Computed values

Task: estimate the HSE12s result for the (100) surface of Ca2Ir2In [P4/mbm] (10.3 Å film).
Answer: computed bandgap energy 0.0 eV